{"formula": "SrRuZnGa2", "sg": "P4/mmm", "xc": "r²SCAN", "density of states at the Fermi energy [per eV per atom]": 0.29}
{"formula": "GdCu2ScO4", "sg": "P-3m1", "xc": "r2SCAN shifted to the HSE06 gap", "energy at which direct absorption first reaches 1 per micrometre [eV]": 3.78, "calculated absorption onset relative to the band gap [eV]": 0.09, "energy at which direct absorption first reaches 10 per micrometre [eV]": 3.82, "589 nm absorption coefficient due to k-conserving transitions [per μm]": 0.00, "ideal solar cell efficiency η (thickness L = 0.5 μm, direct absorption) [%]": 0.3}
{"formula": "ScTiPdPt", "sg": "F-43m", "xc": "r²SCAN", "avg. Bader charge (Sc) [e]": 1.65, "avg. Bader charge (Ti) [e]": 1.48, "avg. Bader charge (Pd) [e]": -1.21, "avg. Bader charge (Pt) [e]": -1.91}
{"formula": "YNi2CuGa4", "sg": "R-3m", "xc": "r²SCAN", "product of resistivity and electron mean free path along the least favourable axis [×10⁻¹⁶ Ω m²]": 20.6}
{"formula": "Lu6FeSb2", "sg": "P-62m", "xc": "r²SCAN", "450 nm reflectance [%]": 41, "550 nm reflectance [%]": 42, "633 nm reflectance [%]": 43, "650 nm reflectance [%]": 44}
{"formula": "Zr5NbFe4", "sg": "P4/mmm", "xc": "r²SCAN", "density of states at the Fermi energy [per eV per atom]": 0.64}
{"formula": "Ba2V2Te2O11", "sg": "P2_1/m", "xc": "r²SCAN", "C46 [GPa]": 0.2}
{"formula": "CaLaRh", "sg": "R-3m", "xc": "r2SCAN+rVV10", "Re ε_r at 633 nm wavelength": -1.1, "dielectric loss factor ε″ at 633 nm wavelength": 14}